Calculated properties

formula, space group, system, method, remark, result, measured
Co6 Ge3 Si3 Zr1, P-6m2, 6 GPa, DFT (PBEsol), -, V/N 11.9 Å3/atom, -
BiSb3S2Te4, R3m, +1.2% biaxial strain in the (001) plane, HSE06 hybrid DFT, doubtful: the gap is so narrow that the bands may be crossed or inverted, calculated minimum direct band gap 0.027 eV, -
Cr3 Fe3 Sn2, P-6m2, -, DFT (PBE), -, calculated electronic band gap 0.00 eV, -
NaCl-type TbN, -, +0.8% strain applied along the [111] axis, DFT (PBE), -, unit cell dimension a 4.916 Å; density 9.667 g/cm^3; avg. NN distance r_NN 2.458 Å; minimum first-shell coordination distance d_min of Tb 2.458 Å; longest Tb–neighbour distance in the first coordination sphere 2.458 Å; mean transverse strain ε_trans -0.153 %, "unstrained TbN (NaCl type, Fm-3m): a = 4.933 Å; unstrained TbN (cubic, Fm-3m): density = 9.55 g/cm³ (298 K)"